According to r2SCAN, NaIn [Fd-3m] has a phonon-limited resistivity at 300 K along the most conductive direction (r2SCAN, with any spin-orbit correction) of 27.50 micro-ohm cm. According to Boltzmann equation in r2SCAN, with Sc's mass set to 175, SrSc2S4 [Pnma] (temperature: 300, mass of: Sc, mass: 175.0) has a coherence fraction κ_C/(κ_P + κ_C) at 300 K from r2SCAN BTE calculations with one element's mass modified of 6.34 %, a four-phonon contribution to the total scattering rate of heat-carrying phonons at 300 K with one element's mass modified (BTE, r2SCAN) of 4.3 %, a Λ_50 at 300 K (phonon BTE, r2SCAN, mass of one element changed) of 42.7 nm, an a-axis lattice thermal conductivity κ_lat at 300 K with mass substitution on one element (r2SCAN, phonon BTE) of 2.37 W m⁻¹ K⁻¹, a b-axis lattice thermal conductivity at 300 K (BTE, r2SCAN) with the atomic mass of one element changed of 4.55 W m⁻¹ K⁻¹ and a lattice thermal conductivity along the c axis at 300 K (BTE, r2SCAN, one element's mass modified) of 2.65 W m⁻¹ K⁻¹. At the r2SCAN level, Sr7HfN6 [Pbcn] shows a density of 5.17 g/cm^3, a ΔE vs. competing phases of 25 meV per atom and an atomisation energy per atom of 4.37 eV atom⁻¹. According to the RPA on the rivals' mixture (on r2SCAN's orbitals), Ta2V3Si [P6_3/mmc] has an energy above the mixture of competing phases (RPA) of 47 meV per atom. At the r2SCAN, with independent particles level, SrNi5As3 [Cmcm] shows a 193 nm k value of the film of 1.57 and a 193 nm refractive index (RI) of the film of 1.98. At the r2SCAN level, Cu3PS4 [Pmn21] shows a clamped-ion dielectric permittivity ε(∞) of 8.63, a frequency of the lowest Γ-point optical mode of 68 cm⁻¹, a highest phonon frequency at Γ with the non-analytical term correction of 509 cm⁻¹ and an average frequency ω_avg of the polar lattice vibrations of 289 cm⁻¹. At the HSE06 with spin-orbit coupling level, BiCu3Mg2O6 [R-3c] shows a m*_DOS,e (n side) of 1.17 m_0 and a calculated excess of the smallest direct bandgap over the fundamental bandgap of 0.00 eV. According to r2SCAN, Ti4CrGe3 [I4/mcm] has an E_f of -0.6 eV atom⁻¹. At the r2SCAN level, a (112)-oriented Sr3Ga8 surface [Immm] shows a surface energy per unit area of 0.9 J/m^2. According to r2SCAN+rVV10, a (0001)-oriented Sb2TeSe2 surface [R-3m] has an ionization potential (IP) of 5.4 eV. According to HSE06, Cd2ZnTe2Se [Cmc21] has a calculated bandgap energy of 1.7 eV. According to r2SCAN, Nb2OsB2 [P4/mnc] has a shear modulus μ of 168 GPa and an elastic modulus of 425 GPa. According to r2SCAN, the (11-23) surface of TaCr2 [P63/mmc] (no spin) has a surface energy per unit area of 3.6 J/m^2. According to TASK, Cu2HgSiSeS3 [Cm] has a calculated bandgap energy of 0.9 eV. According to r2SCAN, NiPt3Si4 [Pm] has a bulk modulus of 188 GPa. According to r2SCAN+rVV10, HfTiCN [R3m] has an E_p,mid/E_p,max of the three principal plasma energies of 1, a solar absorptance α_s (flat surface) of 46 %, a visible light transmission (VLT) at 10 nm film thickness of 62 %, a −ε′/ε″ (633 nm) of 0.00, a R(633 nm) of 27 % and a 633 nm reflectivity contrast between light polarizations of 0 points. At the r2SCAN level, CuMg2GaSe4 [I-42m] shows a max. principal κ_L (300 K, BTE, r2SCAN) of 6.01 W m⁻¹ K⁻¹. At the r2SCAN+rVV10 level, HfGeSe3 [Pnma] shows a density of 6.24 g/cm^3, a ΔE vs. competing phases of 14 meV per atom and an atomisation energy per atom of 4.78 eV atom⁻¹. According to r2SCAN, with HSE06's ε∞, Ba5O(AsO4)3 [P63/m] has an ε_s of 10. According to r2SCAN, Sc3Cu4Ge4 [Immm] has a shear modulus μ of 72.2 GPa and an elastic modulus of 180 GPa. At the r2SCAN level, a (311)-oriented Fe2TiIn surface [Fm-3m] (remark: perhaps lowered by a distortion) shows a surface energy per unit area of 1.4 J/m^2. At the r2SCAN level, Cu2GeS3 [Imm2] shows a spectral width of the hyperbolic region of 0.00 eV, a chroma C* of 3, a L* value of 59, a red–green coordinate a* of 3, a b* of -1 and a solar absorptance α_s (flat surface) of 71 %. At the r2SCAN level, a (081)-oriented Zr5Cu6 surface [Cmmm] shows a surface energy per unit area of 1.6 J/m^2. At the G0W0 with spin-orbit coupling level, GaSbTe [Pnma] shows a calculated bandgap energy of 1.1 eV.